Simulation summary

When Li2Sc3AsS4 (R-3m) is calculated with derived from the RPA on formation and cohesion (on r²SCAN's orbitals), the heat of formation per weight by the RPA is 5.211 kJ/g.